Calculated properties

When La2YC3O9F3 [Amm2] is calculated with r2SCAN meta-GGA, the mean electronic relative permittivity is 3.099 and the long-wavelength refractive index (mean over directions) is 1.760.
We ran r2SCAN meta-GGA on NaLi2Nb3O6 [Cm] and found that its mean electronic relative permittivity is 7.955 and its long-wavelength refractive index (mean over directions) is 2.821.
We ran r2SCAN meta-GGA on tetragonal RbPN2 [I4/mcm, No. 140] and found that its mean electronic relative permittivity is 3.084 and its long-wavelength refractive index (mean over directions) is 1.756.
When monoclinic ordered Mg0.5Zn0.5BeSeS [P2, No. 3] is calculated with GGA-PBEsol, the mean electronic relative permittivity is 5.710 and the long-wavelength refractive index (mean over directions) is 2.389.
When tetragonal SrLiN [I4mm, No. 107] is calculated with GGA-PBEsol (remark: doubtful), the mean electronic relative permittivity is 7.702 and the long-wavelength refractive index (mean over directions) is 2.775.
When rhombohedral ordered Mg0.4Zn0.6S0.2Te0.8 [R3m, No. 160] is calculated with r2SCAN+D3(BJ)-ATM, the mean electronic relative permittivity is 6.359 and the long-wavelength refractive index (mean over directions) is 2.522.
We ran r2SCAN+D3(BJ) on monoclinic KInGe2O6 [C2/c, No. 15] and found that its mean electronic relative permittivity is 3.281 and its long-wavelength refractive index (mean over directions) is 1.811.
We ran r2SCAN meta-GGA on monoclinic LiCdGaTe3 [Cm, No. 8] (remark: doubtful) and found that its mean electronic relative permittivity is 7.052 and its long-wavelength refractive index (mean over directions) is 2.656.